crystal, system, theory, remark, result
amorphous Al2O3 with 7.2×10¹⁴ OH/cm², "reaction O-H* + HfCp2Cl2 → O-Hf(C5H5)Cl2* + CpH (HfCp2Cl2 = dichlorobis(cyclopentadienyl)hafnium), 1.11 nm² cell, gas at 10 Pa", transition-state theory on rev-vdW-DF2//r²SCAN+rVV10, this method missed its lab check on sticking probabilities; one patch of a glass that a learned potential made; the slab has a lower form; with estimated vibrations, "log10 of the site-normalized net reaction rate in s⁻¹ at 150 °C, with competing channels neglected 1.4; log10 of the site-normalized net reaction rate in s⁻¹ at 250 °C, with competing channels neglected 0.7; log10 of the site-normalized net reaction rate in s⁻¹ at 350 °C, with competing channels neglected 0.2; log10 of the site-normalized net reaction rate in s⁻¹ at 450 °C, with competing channels neglected -0.1"
amorphous SiO2 with 4.1 OH per nm², "reaction O-H* + HfCpCl3 → O-HfCl3* + CpH (HfCpCl3 = trichloro(cyclopentadienyl)hafnium) at a full inhibitor layer of bis(dimethylamino)dimethylsilane (bound by SiMe2(NMe2)2 + H* → SiC4H12N* + C2H7N; 2.1 per nm²), 1.45 nm² cell, gas at 10 Pa", transition-state theory on r²SCAN+rVV10, not checked against measurements; an unconfirmed saddle; one patch of a glass that a learned potential made; the separated products may be too high; the slab has a lower form; with estimated vibrations, "log10 of the site-normalized net reaction rate in s⁻¹ at 150 °C, with competing channels neglected -17.7; log10 of the site-normalized net reaction rate in s⁻¹ at 250 °C, with competing channels neglected -14.8; log10 of the site-normalized net reaction rate in s⁻¹ at 350 °C, with competing channels neglected -12.8"
amorphous TiO2 with 4.1×10¹⁴ OH/cm², "reaction C4H12NSi* + H2O → C4H13NOSi + H* at a full inhibitor layer of bis(dimethylamino)dimethylsilane (bound by SiMe2(NMe2)2 + H* → SiC4H12N* + C2H7N; 2.0 per nm²), 1.46 nm² cell, gas at 10 Pa", transition-state theory on optB88-vdW//r²SCAN+rVV10, r2SCAN+rVV10 missed its lab check on layers' densities and losses; one patch of a glass that a learned potential made; the loss may only thin the layer; with estimated vibrations, "log10 of the site-normalized net reaction rate in s⁻¹ at 150 °C, with competing channels neglected -6.6; log10 of the site-normalized net reaction rate in s⁻¹ at 250 °C, with competing channels neglected -5.3; log10 of the site-normalized net reaction rate in s⁻¹ at 350 °C, with competing channels neglected -4.5; log10 of the site-normalized net reaction rate in s⁻¹ at 450 °C, with competing channels neglected -4.0"
Ru(0001) (clean surface), "reaction Ru(PhEt)(Et-chd) → Ru(PhEt)* + Et-chd* (Ru(PhEt)(Et-chd) = (1-ethyl-1,4-cyclohexadiene)(ethylbenzene)ruthenium) at a full inhibitor layer of butanethiol (bound by BuSH → C4H9S* + ½ H2; 5.7 per nm²), 1.57 nm² cell, gas at 10 Pa", transition-state theory on optB88-vdW//r²SCAN+rVV10, "not checked against measurements; a surface atom is drawn up, over an unknown barrier; from a constrained structure, not a true saddle; its electronic state is in doubt; the final products' energy is unknown; with estimated vibrations", "log10 of the site-normalized net reaction rate in s⁻¹ at 150 °C, with competing channels neglected -79.1; log10 of the site-normalized net reaction rate in s⁻¹ at 250 °C, with competing channels neglected -64.0; log10 of the site-normalized net reaction rate in s⁻¹ at 350 °C, with competing channels neglected -53.8"
amorphous Si3N4 with surface densities of 4.3 NH2 and 4.3 NH per nm², "reaction [C5H7O2]* + MoO2Cl2 → Cl* + [C5H7O2]MoO2Cl at a full inhibitor layer of acetylacetone (enol) (bound by Hacac + NH2* → C5H7O2* + NH3; 3.4 per nm²), 1.16 nm² cell, gas at 10 Pa", transition-state theory on optB88-vdW//r²SCAN+rVV10, not checked against measurements; a higher saddle may lie on the way; its edge-sharing tetrahedra may be unusually reactive; one patch of a glass that a learned potential made; the slab has a lower form; with estimated vibrations, "log10 of the site-normalized net reaction rate in s⁻¹ at 250 °C, with competing channels neglected -24.3; log10 of the site-normalized net reaction rate in s⁻¹ at 400 °C, with competing channels neglected -18.9; log10 of the site-normalized net reaction rate in s⁻¹ at 550 °C, with competing channels neglected -15.5"
W(110) (clean surface), "reaction Hf(NMe2)4 → Hf(NMe2)3* + NMe2* (Hf(NMe2)4 = tetrakis(dimethylamido)hafnium) at a full inhibitor layer of acetylacetone (enol) (bound by Hacac → C5H7O2* + ½ H2; 2.7 per nm²), 1.48 nm² cell, gas at 10 Pa", transition-state theory on optB88-vdW//r²SCAN+rVV10, "not checked against measurements; an unconfirmed saddle; the inhibitors move aside, over an unknown barrier; the product can fall back, so it assumes a further step that takes 1 s; with estimated vibrations", "log10 of the site-normalized net reaction rate in s⁻¹ at 150 °C, with competing channels neglected -21.1; log10 of the site-normalized net reaction rate in s⁻¹ at 250 °C, with competing channels neglected -18.4; log10 of the site-normalized net reaction rate in s⁻¹ at 350 °C, with competing channels neglected -17.3"
amorphous HfO2 with 6.7 OH per nm², "reaction Hhfac → hfac* + H* (by O-H scission; Hhfac = hexafluoroacetylacetone (enol)), 1.19 nm² cell, gas at 10 Pa", transition-state theory on HSE06-D3(BJ)//r²SCAN+rVV10, "r2SCAN+rVV10 missed its lab check on sticking probabilities; no saddle was found; one patch of a glass that a learned potential made; the product can fall back, so it assumes a further step that takes 1 s", "log10 of the site-normalized net reaction rate in s⁻¹ at 150 °C, with competing channels neglected 4.1; log10 of the site-normalized net reaction rate in s⁻¹ at 250 °C, with competing channels neglected 1.1; log10 of the site-normalized net reaction rate in s⁻¹ at 350 °C, with competing channels neglected -1.4; log10 of the site-normalized net reaction rate in s⁻¹ at 450 °C, with competing channels neglected -3.2"
"TiN(111), with a full layer of O in the places of the next N, and H on one O in three, carrying the product of Mo(CO)6 → Mo(CO)5* + CO", "reaction Mo(CO)5* + H2 → Mo(CO)4(H2)* + CO, 0.93 nm² cell, gas at 10 Pa", transition-state theory on rev-vdW-DF2//r²SCAN+rVV10, not checked against measurements; the ligand could probably leave far faster unaided; the precursor's own reaction is doubtful; the saddle may be that of another motion, "log10 of the site-normalized net reaction rate in s⁻¹ at 150 °C, with competing channels neglected -7.7; log10 of the site-normalized net reaction rate in s⁻¹ at 250 °C, with competing channels neglected -5.1; log10 of the site-normalized net reaction rate in s⁻¹ at 350 °C, with competing channels neglected -3.3; log10 of the site-normalized net reaction rate in s⁻¹ at 450 °C, with competing channels neglected -2.0"
Cu(111) (clean surface), "reaction Ru(EtCp)2 → Ru(EtCp)* + EtCp* (Ru(EtCp)2 = bis(ethylcyclopentadienyl)ruthenium) at a full inhibitor layer of 1-hexyne (bound by BuCCH → C6H9* + ½ H2; 6.1 per nm²), 1.48 nm² cell, gas at 10 Pa", transition-state theory on r²SCAN+rVV10, "not checked against measurements; a structure isn't fully relaxed; a surface atom is drawn up, over an unknown barrier; from a constrained structure, not a true saddle; its electronic state is in doubt; the final products' energy is unknown; with estimated vibrations", "log10 of the site-normalized net reaction rate in s⁻¹ at 150 °C, with competing channels neglected -68.7; log10 of the site-normalized net reaction rate in s⁻¹ at 250 °C, with competing channels neglected -55.7; log10 of the site-normalized net reaction rate in s⁻¹ at 350 °C, with competing channels neglected -46.8"